SrLaIr4Ge4 [P4/mmm, tetragonal] | DFT-r2SCAN | principal EFG component V_zz at the Sr site -4.61 ×10²¹ V/m² | asymmetry parameter η of the Sr EFG tensor 0.00 | Sr quadrupolar coupling magnitude 34.0 MHz | Sr NQR frequency ν_NQR (highest line) 5.66 MHz | principal EFG component V_zz at the La site -9.67 ×10²¹ V/m² | asymmetry parameter η of the La EFG tensor 0.00
Zr2Ir3Si5 [Ibam, orthorhombic] | DFT-r2SCAN | ε″ (interband, 3 eV) 17 | ε″ (interband, 5 eV) 12
GaCr3S5 [P1, triclinic] | DFT-r2SCAN | second-order elastic constant C44 26.0 GPa | second-order elastic constant C55 42.3 GPa | second-order elastic constant C66 23.6 GPa | second-order elastic constant C14 0.6 GPa | second-order elastic constant C15 0.0 GPa | second-order elastic constant C16 0.2 GPa
ScMgAg2 [P4/mmm, tetragonal] | DFT-r2SCAN | partial DOS of Sc 3d states at E_F per eV and Sc atom 1.12 | partial DOS of Ag 4d states at E_F per eV and Ag atom 0.055